First-principles data

With HSE06, we obtain for potassium zirconate (Cmcm) a calculated minimum direct band gap of 5.11 eV. With r²SCAN+rVV10, we obtain for A-type yttria (P-3m1) a net spin moment of 0.00 μ_B/atom. Calculations on MoNbS$_4$ (P-6m2) with vdW-DF3-opt2 yield an E$_f$ of -1.04 eV/atom. Calculations on Au$_5$Ca (F-43m) with r2SCAN yield a solar absorptance α$_s$ (flat surface) of 38 %, a plasmonic quality factor −ε$_1$/ε$_2$ at 633 nm of 0.48, a reflectance (633 nm) of 62 %, a light transmittance τ$_v$ of a layer of thickness 10 nm under daylight illumination of 28 %, a reflectance contrast between polarisations at 633 nm of 0 points and an ω$_p$,mid/ω$_p$,max (principal values) of 1. With r2SCAN, we obtain for Bi$_7$O$_{18}$Ta$_3$ (C2/m) a ρ$_{calc}$ of 9.33 g/cm^3, a signed distance to the hull of all other phases (positive above) of 4 meV/atom and a cohesive energy E$_c$ of 5.27 eV/atom. In experiments on Bi7O18Ta3 (phase not stated), the density is 9.395 g/cm³ (from XRD lattice parameters). Calculations on K3Cl2F5 (P-3m1) with HSE06, of the electrons alone, at long wavelengths yield a refractive index anisotropy (Δn) of 0.196 and a refractive index of 1.397. With r2SCAN, we obtain for Ni$_8$ScSn$_4$Tm$_3$ (P-6m2) a cell volume per atom of 16.6 Å^3/atom. With r²SCAN+rVV10, we obtain for Ge$_2$Se$_3$Sr (P-3m1) a lowest optical phonon frequency at Γ of -71 cm^-1 and a highest Γ-point phonon frequency including LO–TO splitting of 208 cm^-1.